Calculated properties

## InLaTeSe (R3m, rhombohedral)
PBEsol+SOC results
CBM effective mass: 0.69 m_0

## Zn₄HgS₂Te₃ (Cm, monoclinic), -2.25% biaxial strain parallel to (001), zero out-of-plane strain
PBEsol results
CBM effective mass: 0.09 m_0